r²SCAN run on TaN(001)/a-Al2O3/TaN(001) stack, interface 1 (remark: one small model of the interface; the same calculation in HSE06 failed its lab check on electron barriers) finished: valence band offset between the electrode Fermi level and the oxide VBM = 3.94 eV
HSE06 run on stack of orthorhombic Hf0.5Zr0.5O2 between W(001) electrodes with 6.0 more O per nm², interface 1 (remark: one small model of the interface; this method failed its lab check on electron barriers) finished: valence band offset between the electrode Fermi level and the oxide VBM = 3.97 eV
PBEsol run on TiN(001)/a-Ta2O5/TiN(001) stack, interface 1 (remark: one small model of the interface; the same calculation in HSE06 failed its lab check on electron barriers) finished: valence band offset between the electrode Fermi level and the oxide VBM = 2.92 eV
LAK run on TaN(001)/a-HfO2/TaN(001) stack, interface 1 (remark: one small model of the interface; the same calculation in HSE06 failed its lab check on electron barriers) finished: valence band offset between the electrode Fermi level and the oxide VBM = 3.64 eV
HSE06 run on O-enriched W(110)/a-SiO2/W(110) stack (+1.8 O/nm²), interface 2 (remark: one small model of the interface; this method failed its lab check on electron barriers) finished: valence band offset between the electrode Fermi level and the oxide VBM = 4.56 eV
HSE06 run on O-enriched W(110)/a-HfO2/W(110) stack (+6.2 O/nm²), interface 2 (remark: one small model of the interface; this method failed its lab check on electron barriers) finished: valence band offset between the electrode Fermi level and the oxide VBM = 4.22 eV
HSE06 run on stack of orthorhombic Hf0.5Zr0.5O2 between TiN(111) electrodes with 5.6 more O per nm², interface 2 (remark: one small model of the interface; run without spin; this method failed its lab check on electron barriers) finished: valence band offset between the electrode Fermi level and the oxide VBM = 4.61 eV
HSE06 run on a stack of amorphous Al2O3 between W(110) electrodes with 6.2 more O per nm², interface 1 (remark: one small model of the interface; this method failed its lab check on electron barriers) finished: valence band offset between the electrode Fermi level and the oxide VBM = 4.03 eV
HSE06 run on stack of monoclinic HfO2(010) between Pt(111) electrodes, interface 2 (remark: one small model of the interface; run without spin; this method failed its lab check on electron barriers) finished: valence band offset between the electrode Fermi level and the oxide VBM = 3.09 eV
PBEsol run on stack of monoclinic HfO2(010) between TiN(001) electrodes, interface 1 (remark: one small model of the interface; the same calculation in HSE06 failed its lab check on electron barriers) finished: valence band offset between the electrode Fermi level and the oxide VBM = 3.33 eV
LAK run on amorphous Al2O3 between (110)-oriented molybdenum electrodes, interface 1 (remark: one small model of the interface; the same calculation in HSE06 failed its lab check on electron barriers) finished: valence band offset between the electrode Fermi level and the oxide VBM = 2.86 eV
PBEsol run on stack of monoclinic HfO2(010) between Mo(110) electrodes, interface 2 (remark: one small model of the interface; the same calculation in HSE06 failed its lab check on electron barriers) finished: valence band offset between the electrode Fermi level and the oxide VBM = 3.08 eV